pre-reaction complex of the gas-phase ligand exchange HfI4 + SiH(CH3)3 → HfHI3 + SiI(CH3)3, spin-zero state
functional: PBE0-D3(BJ)//ωB97X-D3(BJ)
remark: not checked against measurements
298 K enthalpy referenced to the isolated reactants: -39.2 kJ/mol